| crystal | symmetry | case | functional | elastic strain energy [meV atom⁻¹] | axial stress under uniaxial loading (tensile positive) [GPa] |
|---|---|---|---|---|---|
| ordered Na₀.₅Li₀.₅BeSb | P3̄m1 | +1.2% uniaxial strain along [11-20] | PBEsol | 0.898 | 1.223 |
| Ag | Fm3̄m | +1.6% uniaxial strain along [111], other dimensions held | EAM (force field) | 2.341 | 2.678 |